DFT results

According to detailed balance with unit sticking on optB88-vdW//rev-vdW-DF2, CHCOH on Al/Cu-terminated η2-CuAl(001) (axis setting b < c < a) (remark: the same calculation in rev-vdW-DF2 missed its lab check on binding energies) has a log10 of the thermal desorption rate constant k_des in s⁻¹ at 200 °C of -10.8, a log10 of the thermal desorption rate constant k_des in s⁻¹ at 300 °C of -5.9 and a log10 of the thermal desorption rate constant k_des in s⁻¹ at 400 °C of -2.4.